{"compound": "FeSb2F12", "space_group": "P-1, triclinic", "method": "r2SCAN+U+rVV10", "max. atomic-sphere spin moment ms [μB]": 3.50}
{"compound": "Ba3Y2Cu2PtO10", "space_group": "C2/m, monoclinic", "method": "r²SCAN", "max. atomic-sphere spin moment ms [μB]": 0.62}
{"compound": "lanthanum iron phosphide LaFeP", "space_group": "P4/nmm, tetragonal", "method": "r2SCAN+rVV10", "max. atomic-sphere spin moment ms [μB]": 0.87}
{"compound": "Mg-Co-Ga compound Mg14CoGa", "space_group": "Amm2, orthorhombic", "method": "r²SCAN", "max. atomic-sphere spin moment ms [μB]": 1.81}
{"compound": "lanthanum uranium sulfide La5U2S12", "space_group": "C2/m, monoclinic", "method": "r2SCAN+rVV10", "max. atomic-sphere spin moment ms [μB]": 1.53}
{"compound": "TiV", "space_group": "Pm", "method": "r²SCAN", "max. atomic-sphere spin moment ms [μB]": 2.01}
{"compound": "K2ReCl4F2", "space_group": "I4/mmm", "method": "r2SCAN+rVV10", "max. atomic-sphere spin moment ms [μB]": 1.35}
{"compound": "BaNi3(CO3)4", "space_group": "R32, rhombohedral", "method": "r2SCAN+U", "max. atomic-sphere spin moment ms [μB]": 1.73}
{"compound": "La-Zr-Ga compound LaZrGa", "space_group": "P4/nmm, tetragonal", "method": "r²SCAN", "max. atomic-sphere spin moment ms [μB]": 0.17}
{"compound": "cobalt chromium oxide Co2CrO5", "space_group": "C2/c, monoclinic", "method": "r2SCAN+U", "max. atomic-sphere spin moment ms [μB]": 1.87, "energy difference E_non-AM − EAM between the most stable non-altermagnetic and altermagnetic orders [meV per magnetic atom]": -4.7}
{"compound": "zinc manganese chloride ZnMnCl4", "space_group": "P2/m, monoclinic", "method": "r2SCAN+U+rVV10", "max. atomic-sphere spin moment ms [μB]": 4.48}
{"compound": "sodium lithium neptunium sulfide NaLiNpS3", "space_group": "P21/m, monoclinic", "method": "r²SCAN", "max. atomic-sphere spin moment ms [μB]": 2.87}
{"compound": "mercury iron bromide HgFe2Br8", "space_group": "C2/m, monoclinic", "method": "r2SCAN+U+rVV10", "max. atomic-sphere spin moment ms [μB]": 3.85}
{"compound": "lanthanum iron carbide LaFe2C3", "space_group": "Cmcm, orthorhombic", "method": "r²SCAN", "max. atomic-sphere spin moment ms [μB]": 1.55, "energy difference E_non-AM − EAM between the most stable non-altermagnetic and altermagnetic orders [meV per magnetic atom]": -95}
{"compound": "Nb-Mn-Fe compound Nb6Mn5Fe", "space_group": "Immm, orthorhombic", "method": "r²SCAN", "max. atomic-sphere spin moment ms [μB]": 1.79}
{"compound": "Li3IrO4", "space_group": "C2/m", "method": "r²SCAN", "max. atomic-sphere spin moment ms [μB]": 0.78}
{"compound": "Mn-Ir-Cu-Ga compound MnIrCuGa", "space_group": "F-43m, cubic", "method": "r²SCAN", "max. atomic-sphere spin moment ms [μB]": 3.71}
{"compound": "Ti-V-Au compound Ti2VAu", "space_group": "P4/mmm, tetragonal", "method": "r²SCAN", "max. atomic-sphere spin moment ms [μB]": 1.53}
{"compound": "La8CoSn2", "space_group": "C2/m", "method": "r²SCAN", "max. atomic-sphere spin moment ms [μB]": 0.47}
{"compound": "filled skutterudite SrFe4Sb12", "method": "r²SCAN", "max. atomic-sphere spin moment ms [μB]": 1.46, "energy difference E_non-AM − EAM between the most stable non-altermagnetic and altermagnetic orders [meV per magnetic atom]": -22}
{"compound": "silver bismuth ruthenium oxide AgBi2RuO6", "space_group": "R3, rhombohedral", "method": "r²SCAN", "max. atomic-sphere spin moment ms [μB]": 1.40}
{"compound": "Sc-Co-Pt compound Sc4CoPt", "space_group": "C2/c, monoclinic", "method": "r²SCAN", "max. atomic-sphere spin moment ms [μB]": 0.53}
{"compound": "NaVSi2O6", "space_group": "C2/c, monoclinic", "method": "r2SCAN+U", "max. atomic-sphere spin moment ms [μB]": 1.52}
{"compound": "Y-Mg-Fe compound Y2Mg3Fe2", "space_group": "Cmmm, orthorhombic", "method": "r²SCAN", "max. atomic-sphere spin moment ms [μB]": 2.58}
{"compound": "V-Ni compound VNi", "space_group": "Pmma, orthorhombic", "method": "r²SCAN", "max. atomic-sphere spin moment ms [μB]": 0.96}
{"compound": "Nb-V-Ir-Pt compound NbVIrPt", "space_group": "Pmmm, orthorhombic", "method": "r²SCAN", "max. atomic-sphere spin moment ms [μB]": 1.29}
{"compound": "Co2P5O15", "space_group": "P2/c", "method": "r2SCAN+U", "max. atomic-sphere spin moment ms [μB]": 2.86, "energy difference E_non-AM − EAM between the most stable non-altermagnetic and altermagnetic orders [meV per magnetic atom]": -2.4}
{"compound": "calcium manganese iridium silicide Ca2MnIr3Si4", "space_group": "P-4m2, tetragonal", "method": "r²SCAN", "max. atomic-sphere spin moment ms [μB]": 3.11}
{"compound": "Ca2MnTiO6", "space_group": "I4/m", "method": "r2SCAN+U", "max. atomic-sphere spin moment ms [μB]": 2.53}
{"compound": "CuCoTeO6", "space_group": "Pc, monoclinic", "method": "r2SCAN+U", "max. atomic-sphere spin moment ms [μB]": 1.04, "energy difference E_non-AM − EAM between the most stable non-altermagnetic and altermagnetic orders [meV per magnetic atom]": -53}
{"compound": "CaCm2S4", "space_group": "I-42d, tetragonal", "method": "r²SCAN", "max. atomic-sphere spin moment ms [μB]": 6.71, "mean spin-splitting energy over the uppermost 1 eV of the occupied bands [eV]": 0.052, "mean spin splitting ⟨ΔEs⟩ of the empty bands (lowest 1 eV) [eV]": 0.012, "energy difference E_non-AM − EAM between the most stable non-altermagnetic and altermagnetic orders [meV per magnetic atom]": 2.9}
{"compound": "Cr-Pd-Bi compound Cr2Pd9Bi", "space_group": "P4/mmm, tetragonal", "method": "r²SCAN", "max. atomic-sphere spin moment ms [μB]": 3.43}